Simulation summary

RbCr(SO4)2 (P-3) / r²SCAN+U / depth of the other spin channel's band edge below the valence band maximum: 0.72 eV / CBM offset between the two spin channels: 0.79 eV
CsHoMnCl6 (No. 149) / r²SCAN+U+rVV10 / depth of the other spin channel's band edge below the valence band maximum: 1.05 eV / CBM offset between the two spin channels: 0.08 eV
KCe2Br6 (No. 12) / r²SCAN+U / depth of the other spin channel's band edge below the valence band maximum: 4.49 eV / CBM offset between the two spin channels: 0.59 eV
Cs3Ce2PuSe6 (No. 12) / r²SCAN+rVV10 / depth of the other spin channel's band edge below the valence band maximum: 1.60 eV / CBM offset between the two spin channels: 0.60 eV
PbInNpCl6 (P-31c) / r²SCAN+U / depth of the other spin channel's band edge below the valence band maximum: 0.91 eV / CBM offset between the two spin channels: 0.39 eV
CoMnCr2O6 (No. 146) / r²SCAN+U / depth of the other spin channel's band edge below the valence band maximum: 0.67 eV / CBM offset between the two spin channels: 0.85 eV
Pb8MnSi6O21 (R-3c) / r²SCAN+U / depth of the other spin channel's band edge below the valence band maximum: 0.63 eV / CBM offset between the two spin channels: 0.01 eV
Mg30CoCrO32 (No. 123) / r²SCAN+U / depth of the other spin channel's band edge below the valence band maximum: 0.72 eV / CBM offset between the two spin channels: 0.78 eV
CoPa2S6 (No. 14) / DFT-r2SCAN / depth of the other spin channel's band edge below the valence band maximum: 0.05 eV / CBM offset between the two spin channels: 0.20 eV
CsHfCl14 (No. 1) / r²SCAN+rVV10 / depth of the other spin channel's band edge below the valence band maximum: 0.01 eV / CBM offset between the two spin channels: 2.29 eV
NaCa2EuF8 (No. 139) / DFT-r2SCAN / depth of the other spin channel's band edge below the valence band maximum: 1.33 eV / CBM offset between the two spin channels: 3.80 eV
Na2YTiS4 (No. 10) / DFT-r2SCAN / depth of the other spin channel's band edge below the valence band maximum: 1.49 eV / CBM offset between the two spin channels: 0.44 eV
Ca3Cu2Ni(PO4)4 (No. 4) / r²SCAN+U / depth of the other spin channel's band edge below the valence band maximum: 0.03 eV / CBM offset between the two spin channels: 0.18 eV
EuAlF5 (Immm) / DFT-r2SCAN / depth of the other spin channel's band edge below the valence band maximum: 6.57 eV / CBM offset between the two spin channels: 0.31 eV
CuMnCr2O6 (No. 1) / r²SCAN+U / depth of the other spin channel's band edge below the valence band maximum: 1.13 eV / CBM offset between the two spin channels: 1.51 eV
CdV2(P2O7)2 (No. 2) / r²SCAN+U / depth of the other spin channel's band edge below the valence band maximum: 1.98 eV / CBM offset between the two spin channels: 1.06 eV